Simulation summary

Within r2SCAN, CuSr2SO2 (Immm) (remark: doubtful: the cell and its end members may not have kept one structure) is found to have an enthalpy of mixing ΔH_mix from the Immm end members Sr2CuO3 and Sr2CuS3 of 241.6 meV atom⁻¹.
Sr2CuS2O (Immm) was studied in r2SCAN (remark: doubtful: the cell and its end members may not have kept one structure), where its enthalpy of mixing ΔH_mix from the Immm end members Sr2CuO3 and Sr2CuS3 equals 57.08 meV atom⁻¹.